Compound  Space group  System  Method  Remark  Result
BaFe2Si2  I4/mmm, #139  (101) face, 3.8 Å thick  HSE06 hybrid DFT  -  electronic density of states near the Fermi level (within about 0.2 eV) 0.339 states/eV per atom; maximum local spin moment 2.708 μ_B
La3Ni2N3P2  I4/mmm  -  DFT (PBEsol)  -  electronic density of states near the Fermi level (within about 0.4 eV) 0.318 states/eV per atom
Ga2Al4AsSb5  Pmm2, #25  -  DFT (PBEsol)  -  computed largest eigenvalue gap in the neighborhood of the Fermi level 0.538 eV; computed energy separation between the highest filled and lowest empty states 0.538 eV
orthorhombic PdSe2  Pbca  Re substituting for Pd, 1 in 8  MS1  doubtful: it includes the strain energy of another functional's geometry  ΔE_sub 0.5 eV
Na3LiN12  C2/m  -  PET-MAD-S 1.6 (machine-learned potential)  -  transverse acoustic velocity v_T in polycrystalline form 2.568 km s⁻¹; Debye temperature Θ_D from the average sound velocity 361.0 K
VW2GeSi5  I4mm, #107  (110) face, 6.8 Å thick  DFT-LDA  -  electronic density of states near the Fermi level (within about 0.2 eV) 0.730 states/eV per atom
Sr3Al2Sn2  Immm, #71  (100) face, 4.5 Å thick  HSE06 hybrid DFT  doubtful: it includes the strain energy of another functional's geometry  specific surface energy 0.8 J/m²
SrLaSi3  Cmcm, #63  neutral native Si interstitial, 30-atom host supercell, chemical potentials taken from the elemental phases  r2SCAN meta-GGA  -  defect formation energy 2.6 eV
WAlO4  Cmmm  (010) surface, 6.6 Å film  DFT (PBEsol)  -  work function 5.3 eV
Y2CrPt3Si4  P-4m2  neutral Pt-on-Si antisite (site 1 of 3), 30-atom cell  r2SCAN+rVV10  -  electronic density of states near the Fermi level (within about 0.4 eV) 0.390 states/eV per atom; spin polarization P close to the Fermi level -1.41 %; total magnetic moment per cell 8.503 μ_B; maximum local spin moment 2.834 μ_B
BaMnCoP2  I-4m2, #119  (100) face, 7.6 Å thick  optB88-vdW  -  work function 3.4 eV
ScFe4As2  P42/mnm, #136  (100) face, 10.4 Å thick  HSE06 hybrid DFT  -  computed energy gap 0.0 eV
MoIr2Co  I4/mmm, #139  neutral H interstitial, simulation box of 32 atoms  DFT-LDA  -  electronic density of states near the Fermi level (within about 0.4 eV) 1.008 states/eV per atom; spin polarization P close to the Fermi level -10.65 %; total magnetic moment per cell 6.886 μ_B; maximum local spin moment 0.775 μ_B
PbTi3O7  P21/m, #11  Li-on-Pb substitution, 1/4 substitution  DFT (PBEsol)  -  computed energy separation between the highest filled and lowest empty states 0.000 eV
Ta5Nb3N12  Pm, #6  -  PET-OMAD-S (machine-learned potential)  -  K_0 322 GPa
Fe4PtNi  Pmmm, #47  (110) face, 8.3 Å thick  HSE12s  -  magnetic moment 2.4 Bohr magnetons per atom
CaPtGe  P21/c, #14  (001) face, 13.9 Å thick  DFT (PBEsol)  -  work function 3.9 eV
La4PS3  I4/mmm, #139  -  r2SCAN+D3(BJ)-ATM  -  computed energy gap 0.0 eV
mitrofanovite Pt3Te4  R-3m, #166  Ir-on-Pt substitution (next to 3 Pt and 3 Te), 1/12 substitution  r2SCAN meta-GGA  -  electronic density of states near the Fermi level (within about 0.4 eV) 0.334 states/eV per atom
tantalum arsenide  P63/mmc, #194  (10-10) face, 14.4 Å thick  r2SCAN meta-GGA  -  average nearest-neighbor distance 2.574 Å; distance between the top and bottom atomic planes of the slab 13.84 Å; shortest interatomic distance 2.485 Å
Zr2Ti2CrN5  I4mm  (110) surface, 4.4 Å film  DFT (PBEsol)  not the ground state  specific surface energy 1.4 J/m²
Ba2GeSe4  P21/m, #11  Fe-on-Ge substitution, 1/4 substitution  DFT-LDA  doubtful  computed largest eigenvalue gap in the neighborhood of the Fermi level 0.366 eV
Zr2Pd3NiAl2  P3m1, #156  -  r2SCAN meta-GGA  -  formation energy -0.8 eV per atom
TiRuIrAl  -  thin film exposing the (110) face, roughly 11 Å in thickness, outermost Al sites occupied by Tl  DFT-LDA  -  work function 4.4 eV